DFT results

2H-SiC, +2.4% biaxial strain parallel to (11-20)
functional: WC
calculated smallest valence-to-conduction band gap at the same k-point: 3.809 eV
measured: unstrained SiC (cubic, F-43m): smallest direct gap 6.0 eV (300 K)

Sc2CuO in R3m, +1.5% biaxial strain parallel to (0001)
functional: r2SCAN+rVV10
mean atomic volume: 14.7 A^3/atom